isotropic Eliashberg theory in r²SCAN run on ScMgB4 (scandium magnesium boride) [Pmma, No. 51] finished: Tc obtained from the isotropic Eliashberg equations with the r²SCAN functional = 0.0 K